Computed values

* germanium in No. 227, ordered alloy with silicon at a site fraction x = 1/16 on the germanium sublattice, electrically neutral F-43m cell of Ge15Si, shear loading along [11-2] on (111), fully relaxed apart from the imposed shear: HSE06 on r2SCAN geometries (remark: not checked against measurements; a rough estimate, from a coarse k-mesh; earlier instabilities weren't tested) ideal shear strength τ_max (estimated at the strain where the r2SCAN stress peaks) 7.36 GPa